compound & system & functional & remark & integral reaction energy at this coverage, averaged from zero coverage [eV] & ΔEr averaged over the coverage interval starting at 3.4 nm⁻² and ending at this coverage [eV] \\
\hline
rearranged configuration of the OH-covered amorphous InGaZnO4 surface after exchange of 5.2 OH groups per nm² for Br & reaction OH(surface) + HBr(g) → Br(surface) + H2O(g), surface unit cell of 1.16 nm² & HSE06//r2SCAN+rVV10 & not checked against measurements; a rebuilt layer, which a real surface needn't reach; one patch of a glass that a learned potential made & -0.63 & -0.24 \\